DFT results

crystal  space group  case  theory  remark  result
HfRu2As2  I4/mmm  on the lattice of HfRu2P2  DFT-HSE06  without LO-TO splitting  top zone-centre optical mode 452 1/cm
LaAuZn₃  I4mm, tetragonal  -  DFT-r2SCAN  -  DOS near E_F (about ±0.2 eV) 0.668 states/eV per atom; free-carrier plasma energy averaged over all directions 5.320 eV; ħω_p,ab 5.625 eV; ħω_p,c 4.649 eV; ρ × λ (directional average) 10.31 10⁻¹⁶ Ω m²; resistivity–mean free path product in the basal plane 8.871 10⁻¹⁶ Ω m²
Ag₃Al  P-6m2, hexagonal  -  rSCAN  -  volume 16.8 Å³ per atom
Zr2PtS3Se3  P3m1  -  SevenNet-l3i5+D3(BJ) (machine-learned potential)  -  heat of formation -1.12 eV per atom
InGa₃P₂As₂  R3m, rhombohedral  sheared by +1.12% between the [0001] and [1-100] axes  DFT-HSE06  -  minimum optical phonon frequency ω_min at the Γ point (imaginary modes negative) 46.05 1/cm
RbMgAsCl₆  P312, trigonal  -  DFT-HSE06  -  computed energy band gap 4.53 eV
Y₃Sc₂Al₂N₇  R-3m, rhombohedral  -  DFT-PBEsol  doubtful: the gap is so narrow that the bands may be crossed or inverted  computed smallest direct gap 0.795 eV
La2AsSe  Pmmn  -  DFT-r2SCAN  -  heat of formation -2.12 eV per atom
Sr₂Rh₂GeSi  P4mm, tetragonal  -  optB86b-vdW  doubtful: it relaxed to a cell whose proportions differ from the given one's by over 8%  DOS near E_F (about ±0.2 eV) 0.580 states/eV per atom
BaCaPdCd  R3m, rhombohedral  -  MACE-MPA-0 (machine-learned potential)  -  bulk modulus K 22 GPa
Cu₂ZnSiS₂Se₂  Fmm2, orthorhombic  P = 6 GPa  DFT (LDA)  -  volume 17.6 Å³ per atom
PdNiSn₄  P4/mmm, tetragonal  P = 4 GPa  DFT-PBEsol  -  computed energy band gap 0.00 eV